formula & symmetry & functional & formation energy per atom [eV atom⁻¹] & experiment \\
\hline
cubic Ge3N4 & I-43d & DFT (r2SCAN) & -0.11 & Ge3N4 (phase not stated): formation enthalpy = -0.101 eV/atom (298 K) \\